According to PBEsol, MgTiZn (space group P4/nmm) (on the lattice of MgHfZn) has a density of states within about 0.2 eV of the Fermi level of 0.729 states/eV per atom.
At the r2SCAN level, Mn2FePtNi2 (space group P4mm) shows a density of states within about 0.2 eV of the Fermi level of 0.535 states/eV per atom, a spin polarisation near the Fermi level of -47.47 % and a largest spin moment on one atom of 3.905 μB.